Within PET-OMat-S (machine-learned potential), LiMoCl6 (R-3) is found to have an elastic constant C44 of 6.97 GPa, a Poisson's ratio (Hill average) of 0.244, a longitudinal speed of sound in a polycrystal of 2.853 km/s, a transverse speed of sound in a polycrystal of 1.661 km/s and an elastic Debye temperature of 189.2 K.